First-principles data

With DFT (r2SCAN), we obtain for LaYAl2O6 (lanthanum yttrium aluminum oxide) (Imm2, #44) (uniaxial strain ε = +1.6% along [100]) an effective mass of electrons of 0.76 m_0.